Simulation summary

[RPBE] Al, slab model of the (11-20) surface, thickness ~10 Å, W replacing the outermost Al atoms: density of states N(E) averaged over approximately EF ± 0.2 eV = 0.603 states/eV per atom
[PBEsol] C40 Si2V (P6_222, hexagonal), (0001) face, film 8.4 angstroms in thickness: density of states N(E) averaged over approximately EF ± 0.2 eV = 0.670 states/eV per atom, spin polarization P close to the Fermi level = -5.11 %, largest local spin magnetic moment μ_spin = 0.834 μB
[PBEsol] IrCoNiSi6 (Imm2), (100) surface, 5.7 Å film: density of states N(E) averaged over approximately EF ± 0.2 eV = 0.422 states/eV per atom
[PBE] CNZr2 (R-3m, rhombohedral): density of states N(E) averaged over approximately EF ± 0.2 eV = 0.258 states/eV per atom, mean Fermi velocity ⟨vF⟩ = 8.029 10⁵ m/s
[PBE] InPdSn2 (P-3m1, trigonal), (11-20) face, film 4.5 angstroms in thickness: density of states N(E) averaged over approximately EF ± 0.2 eV = 0.519 states/eV per atom
[PBEsol] CoCuSn2 (P-3m1, trigonal), (10-10) face, film 10.3 angstroms in thickness: density of states N(E) averaged over approximately EF ± 0.2 eV = 0.733 states/eV per atom
[PBEsol] Ge2Si2TiZr (C2, monoclinic), (100) face, film 8.7 angstroms in thickness: density of states N(E) averaged over approximately EF ± 0.2 eV = 0.495 states/eV per atom
[vdW-DF] ZrSi2-type Ge2Hf, (001) face, film 3.8 angstroms in thickness (remark: doubtful): density of states N(E) averaged over approximately EF ± 0.2 eV = 0.778 states/eV per atom
[PBE] CoO2Pd delafossite, (11-20) face, film 5.6 angstroms in thickness: density of states N(E) averaged over approximately EF ± 0.2 eV = 0.685 states/eV per atom
[revPBE] C3Ta2V (P-3m1, trigonal): density of states N(E) averaged over approximately EF ± 0.2 eV = 0.402 states/eV per atom
[LDA] GaSbSe2Te (R3m, rhombohedral): density of states N(E) averaged over approximately EF ± 0.2 eV = 0.172 states/eV per atom
[LDA] Al3AuCo (P3m1, trigonal), (11-20) face, film 6.1 angstroms in thickness: density of states N(E) averaged over approximately EF ± 0.2 eV = 0.462 states/eV per atom
[BLYP] corundum-type Ti2O3 (R-3c), (10-11) surface, 6.3 Å film: density of states N(E) averaged over approximately EF ± 0.2 eV = 0.400 states/eV per atom
[PBEsol] TiW4 (R-3m, rhombohedral), (0001) face, film 9.2 angstroms in thickness: density of states N(E) averaged over approximately EF ± 0.2 eV = 0.809 states/eV per atom
[PBEsol] Co3O6PdPt2 (C2/m, monoclinic), (010) face, film 4.2 angstroms in thickness: density of states N(E) averaged over approximately EF ± 0.2 eV = 0.898 states/eV per atom, spin polarization P close to the Fermi level = -29.58 %, largest local spin magnetic moment μ_spin = 1.529 μB
[WC] GeSi3TiV (C2, monoclinic), (100) face, film 8.3 angstroms in thickness: density of states N(E) averaged over approximately EF ± 0.2 eV = 0.647 states/eV per atom